## ScNiGe (Pnma)
r²SCAN results
volume: 15.4 Å³/atom

## Ga2AgAu2Sc (#164), in the unit cell of YAu2AgGa2
GGA-PBEsol results
density of states within about 0.2 eV of the Fermi level: 0.496 states/eV per atom
Drude plasma energy (mean over directions): 5.572 eV
Drude plasma energy (in the basal plane): 5.525 eV
Drude plasma energy (along c): 5.665 eV
resistivity times mean free path, ρλ (mean over directions): 11.01 10⁻¹⁶ Ω m²
resistivity times mean free path, ρλ (in the basal plane): 10.89 10⁻¹⁶ Ω m²

## BaPt2Zn3 (P6/mmm)
PET-MAD-S 1.6 (machine-learned potential) results
bulk modulus: 91 GPa

## Cs2Te5 (#12)
PET-OMat-S (machine-learned potential) results
bulk modulus: 10 GPa